Simulation summary

Within r2SCAN meta-GGA, TiPd<sub>4</sub>Zn<sub>5</sub> in P4/mmm is found to have a plasma energy of 4.33 eV, a square root of the mean-square Fermi velocity of 5.04 ×10⁵ m/s, a ρ<sub>0λ</sub> product of 14.0 ×10⁻¹⁶ Ω m², an ω<sub>p</sub>,min of 2.17 eV, an ω<sub>p</sub>,max of 5.08 eV and a ρλ along the most favorable axis of 10.3 ×10⁻¹⁶ Ω m².
Within r2SCAN+rVV10, La₄PSiTe₂ in P2/m, #10 is found to have a plasma energy of 3.04 eV, a square root of the mean-square Fermi velocity of 5.97 ×10⁵ m/s, a ρ<sub>0λ</sub> product of 32.0 ×10⁻¹⁶ Ω m², an ω<sub>p</sub>,min of 2.78 eV, an ω<sub>p</sub>,max of 3.19 eV and a ρλ along the most favorable axis of 29.8 ×10⁻¹⁶ Ω m².
Within r2SCAN meta-GGA, Mn<sub>2</sub>CrAl in Fm-3m is found to have a plasma energy of 4.02 eV, a square root of the mean-square Fermi velocity of 3.52 ×10⁵ m/s, a ρ<sub>0λ</sub> product of 12.3 ×10⁻¹⁶ Ω m² and a current spin polarisation P of 53 %.
Within r2SCAN meta-GGA, CaPt<sub>2</sub>In<sub>5</sub> in Immm is found to have a plasma energy of 4.65 eV, a square root of the mean-square Fermi velocity of 8.23 ×10⁵ m/s, a ρ<sub>0λ</sub> product of 19.8 ×10⁻¹⁶ Ω m², an ω<sub>p</sub>,min of 4.35 eV, an ω<sub>p</sub>,max of 5.19 eV and a ρλ along the most favorable axis of 15.3 ×10⁻¹⁶ Ω m².
Within r2SCAN meta-GGA, ErMnSi in Pnma is found to have a plasma energy of 1.99 eV, a square root of the mean-square Fermi velocity of 1.84 ×10⁵ m/s, a ρ<sub>0λ</sub> product of 24.8 ×10⁻¹⁶ Ω m², an ω<sub>p</sub>,min of 1.87 eV, an ω<sub>p</sub>,max of 2.20 eV and a ρλ along the most favorable axis of 20.4 ×10⁻¹⁶ Ω m².
Within r2SCAN meta-GGA, Mg<sub>4</sub>NbPd<sub>5</sub> in P4/mmm is found to have a plasma energy of 5.19 eV, a square root of the mean-square Fermi velocity of 6.79 ×10⁵ m/s, a ρ<sub>0λ</sub> product of 13.3 ×10⁻¹⁶ Ω m², an ω<sub>p</sub>,min of 5.06 eV, an ω<sub>p</sub>,max of 5.46 eV and a ρλ along the most favorable axis of 13.0 ×10⁻¹⁶ Ω m².
ordered Mg<sub>1.5</sub>Zn<sub>1.5</sub>Al<sub>4</sub> in Immm was studied in r2SCAN meta-GGA, where its plasma energy equals 6.40 eV, its square root of the mean-square Fermi velocity equals 9.51 ×10⁵ m/s, its ρ<sub>0λ</sub> product equals 12.1 ×10⁻¹⁶ Ω m², its ω<sub>p</sub>,min equals 5.76 eV, its ω<sub>p</sub>,max equals 6.91 eV and its ρλ along the most favorable axis equals 10.4 ×10⁻¹⁶ Ω m².
Within r2SCAN meta-GGA, Ba3Y2OsO9 in P-3m1 is found to have a plasma energy of 1.10 eV, a square root of the mean-square Fermi velocity of 1.34 ×10⁵ m/s, a ρ<sub>0λ</sub> product of 58.4 ×10⁻¹⁶ Ω m², an ω<sub>p</sub>,min of 0.62 eV, an ω<sub>p</sub>,max of 1.27 eV and a ρλ along the most favorable axis of 44.6 ×10⁻¹⁶ Ω m².
Within r2SCAN meta-GGA, La<sub>3</sub>Ru<sub>2</sub>Al<sub>3</sub> in C2/m is found to have a plasma energy of 3.00 eV, a square root of the mean-square Fermi velocity of 4.04 ×10⁵ m/s, a ρ<sub>0λ</sub> product of 23.0 ×10⁻¹⁶ Ω m², an ω<sub>p</sub>,min of 2.33 eV, an ω<sub>p</sub>,max of 3.41 eV and a ρλ along the most favorable axis of 18.5 ×10⁻¹⁶ Ω m².
BaYPdSe<sub>3</sub> in P2<sub>1</sub>/m was studied in r2SCAN+rVV10, where its plasma energy equals 1.53 eV, its square root of the mean-square Fermi velocity equals 3.32 ×10⁵ m/s, its ρ<sub>0λ</sub> product equals 72.7 ×10⁻¹⁶ Ω m², its ω<sub>p</sub>,min equals 0.35 eV, its ω<sub>p</sub>,max equals 2.58 eV and its ρλ along the most favorable axis equals 25.6 ×10⁻¹⁶ Ω m².
Within r2SCAN meta-GGA, Zr<sub>10</sub>Si<sub>3</sub>Sb<sub>3</sub> in P-62m is found to have a plasma energy of 2.58 eV, a square root of the mean-square Fermi velocity of 3.16 ×10⁵ m/s, a ρ<sub>0λ</sub> product of 25.8 ×10⁻¹⁶ Ω m², an ω<sub>p</sub>,min of 1.59 eV, an ω<sub>p</sub>,max of 3.86 eV and a ρλ along the most favorable axis of 13.1 ×10⁻¹⁶ Ω m².
YAg<sub>3</sub>F<sub>7</sub> in Cm was studied in r2SCAN meta-GGA, where its plasma energy equals 0.42 eV, its square root of the mean-square Fermi velocity equals 0.54 ×10⁵ m/s, its ρ<sub>0λ</sub> product equals 164 ×10⁻¹⁶ Ω m², its ω<sub>p</sub>,min equals 0.22 eV, its ω<sub>p</sub>,max equals 0.57 eV and its ρλ along the most favorable axis equals 102 ×10⁻¹⁶ Ω m².
La6PdZn in I4/mmm was studied in r2SCAN meta-GGA, where its plasma energy equals 2.89 eV, its square root of the mean-square Fermi velocity equals 3.22 ×10⁵ m/s, its ρ<sub>0λ</sub> product equals 20.5 ×10⁻¹⁶ Ω m², its ω<sub>p</sub>,min equals 1.19 eV, its ω<sub>p</sub>,max equals 3.43 eV and its ρλ along the most favorable axis equals 14.8 ×10⁻¹⁶ Ω m².
Within r2SCAN meta-GGA, Ca<sub>3</sub>La<sub>2</sub>Pd<sub>2</sub> in C2/m is found to have a plasma energy of 2.55 eV, a square root of the mean-square Fermi velocity of 2.78 ×10⁵ m/s, a ρ<sub>0λ</sub> product of 22.8 ×10⁻¹⁶ Ω m², an ω<sub>p</sub>,min of 2.36 eV, an ω<sub>p</sub>,max of 2.71 eV and a ρλ along the most favorable axis of 21.1 ×10⁻¹⁶ Ω m².
Within r2SCAN meta-GGA, Y3RhZn2 in Cmmm is found to have a plasma energy of 3.39 eV, a square root of the mean-square Fermi velocity of 4.17 ×10⁵ m/s, a ρ<sub>0λ</sub> product of 18.9 ×10⁻¹⁶ Ω m², an ω<sub>p</sub>,min of 3.19 eV, an ω<sub>p</sub>,max of 3.50 eV and a ρλ along the most favorable axis of 17.5 ×10⁻¹⁶ Ω m².
Within r2SCAN meta-GGA, Zr2Cu5Zn5 in Pmmm is found to have a plasma energy of 4.21 eV, a square root of the mean-square Fermi velocity of 5.42 ×10⁵ m/s, a ρ<sub>0λ</sub> product of 15.9 ×10⁻¹⁶ Ω m², an ω<sub>p</sub>,min of 3.55 eV, an ω<sub>p</sub>,max of 5.02 eV and a ρλ along the most favorable axis of 11.6 ×10⁻¹⁶ Ω m².
Y<sub>5</sub>Cu<sub>4</sub>Zn in P4/mmm was studied in r2SCAN meta-GGA, where its plasma energy equals 4.49 eV, its square root of the mean-square Fermi velocity equals 5.45 ×10⁵ m/s, its ρ<sub>0λ</sub> product equals 13.5 ×10⁻¹⁶ Ω m², its ω<sub>p</sub>,min equals 4.10 eV, its ω<sub>p</sub>,max equals 4.68 eV and its ρλ along the most favorable axis equals 12.4 ×10⁻¹⁶ Ω m².
WMoNiB<sub>2</sub> in Imm2 was studied in r2SCAN meta-GGA, where its plasma energy equals 3.25 eV, its square root of the mean-square Fermi velocity equals 3.58 ×10⁵ m/s, its ρ<sub>0λ</sub> product equals 18.4 ×10⁻¹⁶ Ω m², its ω<sub>p</sub>,min equals 3.15 eV, its ω<sub>p</sub>,max equals 3.38 eV and its ρλ along the most favorable axis equals 17.4 ×10⁻¹⁶ Ω m².
Sr2Pd3AgAl4 in P-4m2 was studied in r2SCAN meta-GGA, where its plasma energy equals 4.80 eV, its square root of the mean-square Fermi velocity equals 5.83 ×10⁵ m/s, its ρ<sub>0λ</sub> product equals 13.5 ×10⁻¹⁶ Ω m², its ω<sub>p</sub>,min equals 3.95 eV, its ω<sub>p</sub>,max equals 5.17 eV and its ρλ along the most favorable axis equals 11.2 ×10⁻¹⁶ Ω m².
Within r2SCAN meta-GGA, Nb<sub>13</sub>Pd<sub>3</sub> in Amm2 is found to have a plasma energy of 3.85 eV, a square root of the mean-square Fermi velocity of 3.46 ×10⁵ m/s, a ρ<sub>0λ</sub> product of 12.4 ×10⁻¹⁶ Ω m², an ω<sub>p</sub>,min of 3.57 eV, an ω<sub>p</sub>,max of 4.00 eV and a ρλ along the most favorable axis of 11.4 ×10⁻¹⁶ Ω m².
Within r2SCAN meta-GGA, YPt2In2 in P4/nmm is found to have a plasma energy of 4.31 eV, a square root of the mean-square Fermi velocity of 5.90 ×10⁵ m/s, a ρ<sub>0λ</sub> product of 16.3 ×10⁻¹⁶ Ω m², an ω<sub>p</sub>,min of 2.52 eV, an ω<sub>p</sub>,max of 4.97 eV and a ρλ along the most favorable axis of 12.2 ×10⁻¹⁶ Ω m².
MgCo<sub>2</sub>IrC in P4/mmm was studied in r2SCAN meta-GGA, where its plasma energy equals 3.15 eV, its square root of the mean-square Fermi velocity equals 4.01 ×10⁵ m/s and its ρ<sub>0λ</sub> product equals 20.3 ×10⁻¹⁶ Ω m².
Within r2SCAN meta-GGA, Tm<sub>2</sub>RuB<sub>6</sub> in Pbam is found to have a plasma energy of 1.68 eV, a square root of the mean-square Fermi velocity of 3.58 ×10⁵ m/s, a ρ<sub>0λ</sub> product of 68.1 ×10⁻¹⁶ Ω m², an ω<sub>p</sub>,min of 1.20 eV, an ω<sub>p</sub>,max of 1.88 eV and a ρλ along the most favorable axis of 55.4 ×10⁻¹⁶ Ω m².
In<sub>4</sub>Sn<sub>5</sub>Bi in P4/mmm was studied in r2SCAN meta-GGA, where its plasma energy equals 8.14 eV, its square root of the mean-square Fermi velocity equals 12.1 ×10⁵ m/s, its ρ<sub>0λ</sub> product equals 9.57 ×10⁻¹⁶ Ω m², its ω<sub>p</sub>,min equals 7.35 eV, its ω<sub>p</sub>,max equals 8.51 eV and its ρλ along the most favorable axis equals 8.48 ×10⁻¹⁶ Ω m².
Within r2SCAN meta-GGA, Zr6AlN in R-3 is found to have a plasma energy of 2.73 eV, a square root of the mean-square Fermi velocity of 2.57 ×10⁵ m/s, a ρ<sub>0λ</sub> product of 17.7 ×10⁻¹⁶ Ω m², an ω<sub>p</sub>,min of 2.51 eV, an ω<sub>p</sub>,max of 3.11 eV and a ρλ along the most favorable axis of 12.9 ×10⁻¹⁶ Ω m².
TbCoSi in Pnma was studied in r2SCAN meta-GGA, where its plasma energy equals 2.17 eV, its square root of the mean-square Fermi velocity equals 2.25 ×10⁵ m/s, its ρ<sub>0λ</sub> product equals 25.7 ×10⁻¹⁶ Ω m², its ω<sub>p</sub>,min equals 2.12 eV, its ω<sub>p</sub>,max equals 2.20 eV and its ρλ along the most favorable axis equals 24.3 ×10⁻¹⁶ Ω m².
Within r2SCAN meta-GGA, Gd<sub>6</sub>C<sub>3</sub>Cl<sub>5</sub> in C2/m is found to have a plasma energy of 1.51 eV, a square root of the mean-square Fermi velocity of 4.31 ×10⁵ m/s, a ρ<sub>0λ</sub> product of 98.7 ×10⁻¹⁶ Ω m², an ω<sub>p</sub>,min of 0.20 eV, an ω<sub>p</sub>,max of 2.57 eV and a ρλ along the most favorable axis of 35.0 ×10⁻¹⁶ Ω m².
Within r2SCAN meta-GGA, Na<sub>2</sub>RaSn in Pmmn is found to have a plasma energy of 0.39 eV, a square root of the mean-square Fermi velocity of 3.13 ×10⁵ m/s, an ω<sub>p</sub>,min of 0.24 eV, an ω<sub>p</sub>,max of 0.53 eV and a ρλ along the most favorable axis of 684 ×10⁻¹⁶ Ω m².
HfCrGe in Pnma was studied in r2SCAN meta-GGA, where its plasma energy equals 2.81 eV, its square root of the mean-square Fermi velocity equals 2.99 ×10⁵ m/s, its ρ<sub>0λ</sub> product equals 20.4 ×10⁻¹⁶ Ω m², its ω<sub>p</sub>,min equals 1.42 eV, its ω<sub>p</sub>,max equals 4.43 eV and its ρλ along the most favorable axis equals 8.74 ×10⁻¹⁶ Ω m².
Within r2SCAN meta-GGA, ScZr<sub>4</sub> in Imma is found to have a plasma energy of 2.79 eV, a square root of the mean-square Fermi velocity of 2.92 ×10⁵ m/s, a ρ<sub>0λ</sub> product of 21.0 ×10⁻¹⁶ Ω m², an ω<sub>p</sub>,min of 1.79 eV, an ω<sub>p</sub>,max of 3.52 eV and a ρλ along the most favorable axis of 14.2 ×10⁻¹⁶ Ω m².
Within r2SCAN meta-GGA, CaCuN in P4/mmm is found to have a plasma energy of 1.61 eV, a square root of the mean-square Fermi velocity of 3.17 ×10⁵ m/s, a ρ<sub>0λ</sub> product of 64.6 ×10⁻¹⁶ Ω m², an ω<sub>p</sub>,min of 1.00 eV, an ω<sub>p</sub>,max of 2.41 eV and a ρλ along the most favorable axis of 32.6 ×10⁻¹⁶ Ω m².
Within r2SCAN meta-GGA, Sc<sub>2</sub>Sn<sub>3</sub> in Fdd2 is found to have a plasma energy of 3.12 eV, a square root of the mean-square Fermi velocity of 4.13 ×10⁵ m/s, a ρ<sub>0λ</sub> product of 22.3 ×10⁻¹⁶ Ω m², an ω<sub>p</sub>,min of 2.82 eV, an ω<sub>p</sub>,max of 3.48 eV and a ρλ along the most favorable axis of 18.1 ×10⁻¹⁶ Ω m².